1. L10 TiGa [P4/mmm]: DFT (LDA) mass density 6.69 g/cm3, energy relative to competing phases -31 meV/atom, DOS at the Fermi level 0.66 per eV per atom
2. orthorhombic CoTh3Te2 [Cmcm]: DFT (r2SCAN) mass density 10.45 g/cm3, energy relative to competing phases 223 meV/atom, atomization energy per atom 5.28 eV/atom, DOS at the Fermi level 0.67 per eV per atom
3. monoclinic NiO(OH) (nickel oxyhydroxide) [Cm]: r²SCAN+U+rVV10 mass density 4.71 g/cm3, energy relative to competing phases 47 meV/atom; vs expt.: NiO(OH) (β): density 4.68 g/cm³
4. orthorhombic Gd(SeO3)Cl [Pnma]: DFT (r2SCAN) mass density 4.61 g/cm3, energy relative to competing phases -49 meV/atom, atomization energy per atom 4.89 eV/atom
5. hexagonal Rh2Ta9S6 [P-62m]: DFT (r2SCAN) mass density 10.67 g/cm3, energy relative to competing phases 42 meV/atom, atomization energy per atom 6.73 eV/atom, DOS at the Fermi level 0.38 per eV per atom
6. rhombohedral SrAuAl4Ge2 [R-3m]: DFT (r2SCAN) mass density 5.27 g/cm3, energy relative to competing phases -5 meV/atom, atomization energy per atom 3.91 eV/atom, DOS at the Fermi level 0.17 per eV per atom
7. monoclinic Zn4V2O9 [P21]: DFT (r2SCAN) mass density 4.67 g/cm3, energy relative to competing phases 8 meV/atom, atomization energy per atom 4.79 eV/atom
8. cubic Ca5Pd6Ge6 [Im-3m]: DFT (r2SCAN) mass density 6.26 g/cm3, energy relative to competing phases -23 meV/atom, atomization energy per atom 4.25 eV/atom, DOS at the Fermi level 0.30 per eV per atom